First-principles data

FeTaTe2 (P3m1)
functional: HSEsol
maximum atom-resolved spin moment: 1.759 Bohr magnetons

Cd2Cu4S2Se6SiSn (Cm)
functional: r2SCAN
CBM effective mass: 0.08 mₑ